First-principles data

formula & space group & method & cell volume per atom [Å³ per atom] \\
\hline
TiZrO₄ & R3̄m & MACE-MPA-0+D3(BJ) (machine-learned potential) & 10.2 \\